Simulation summary

Calculations on cubic Cr6SiSn (Pm-3) with LDA (remark: doubtful: it includes the strain energy of another functional's geometry) yield an excess enthalpy over a mechanical mixture of Pm-3n Cr3Si and Pm-3n Cr3Sn of 16.98 meV atom⁻¹.